At the r²SCAN+rVV10 level, the reaction O-H* + MoF6 → O-MoF5* + HF at a full inhibitor layer of acetic acid (bound by AcOH + OH* → C2H3O2* + H2O; 5.4 per nm²), less one molecule per cell, on amorphous Al2O3 with 7.2 OH per nm² (1.11 nm² cell) (remark: not checked against measurements; one patch of a glass that a learned potential made; the reference layer relaxed to a lower form; the slab has a lower form) shows a ΔE_TS (vs. separated reactants) of 1.02 eV, a transition-state energy relative to the adsorbed state of 1.58 eV, a transition-state energy difference between the inhibited and uninhibited surfaces (inhibited − uninhibited, each at its best site) of 2.27 eV, an E(adsorbed products) − E(separated reactants) of -0.35 eV and a reaction energy from the separated reactants to the separated products of 0.13 eV.

According to rev-vdW-DF2, SiI adsorbed on Si-terminated C54-TiSi2(111) precovered with 17.6 Si per nm² (1.36 nm² cell) (remark: the surface itself rearranges; the layer rearranges into a lower form than its reference; the layer has a lower arrangement that the search missed; the search may have missed a lower arrangement of the layer) has a net QTAIM charge on the adsorbate of -0.14 e, a ΔΦ_ads of 0.21 eV and a largest harmonic frequency of the adsorbed species of 355 1/cm.

At the ωB97X-D3(BJ) level, gaseous Sn(NH2)2⁺ (doublet, cation of: diamidotin) shows a shortest central atom–ligand distance d(Sn–N) of 1.968 Å, a longest Sn(center)–N(ligand) distance of 2.304 Å and a nitrogen–tin–nitrogen angle of 89 degrees.

At the detailed balance with unit sticking on r²SCAN+rVV10//rev-vdW-DF2 level, BH2F on Rh(211) (remark: the same calculation in rev-vdW-DF2 missed its lab check on binding energies; some starts fell apart, so it may be short-lived; the slab's lower magnetic state isn't used) shows a log10 of the thermal desorption rate constant k_des in s⁻¹ at 200 °C of -9.8, a log10 of the thermal desorption rate constant k_des in s⁻¹ at 300 °C of -5.2 and a log10 of the thermal desorption rate constant k_des in s⁻¹ at 400 °C of -2.1.

According to r²SCAN+rVV10, one adsorbed Ir atom on a (110)-oriented Ta substrate compressed by 3% along both in-plane directions has a shortest distance to an Ta atom at the most stable adsorption site of 2.45 Å, a height above the topmost atom of the clean surface at the most stable adsorption site of 1.77 Å, a Bader charge in the most favourable adsorption site of -1.18 e and an adatom spin moment magnitude (Hirshfeld) at the preferred adsorption site of 0.00 μ_B.

According to r²SCAN-D4//ωB97X-D3(BJ), the gas-phase dissociative ionization e⁻ + HfCl(OMe)2 → HfCl(OMe)⁺ + OCH3 + 2 e⁻ (remark: not checked against measurements) has an E_th (thermochemical, 0 K) of 11.76 eV.

At the DFT (r2SCAN) level, cleavage fracture on (11-20) planes in Si3N4 [No. 176] (β-Si3N4 prototype, two N-terminated fracture surfaces made by partitioning the atoms of a single plane between them) (remark: this cut was chosen for its relaxed work, and a flat one may break fewer bonds; on a k-mesh that may miss the band edges) shows a theoretical band-gap energy at an unrelaxed cleavage opening of 1.4 Å of 0.14 eV, a theoretical band-gap energy at an unrelaxed cleavage opening of 1.9 Å of 0.04 eV, a theoretical band-gap energy at an unrelaxed cleavage opening of 2.6 Å of 0.00 eV and a theoretical band-gap energy at an unrelaxed cleavage opening of 3.6 Å of 0.00 eV.

At the rev-vdW-DF2//r²SCAN+rVV10 level, the reaction Sc (adatom) + Ga (top layer) → Sc (top layer) + Ga (adatom) (an adatom's exchange into the top layer) on clean GaN(11-20) surface (periodic surface cell, 1.14 nm²) (remark: not checked against measurements) shows an activation barrier from an intermediate of 0.07 eV and a reverse activation barrier E_a(rev) of 1.86 eV.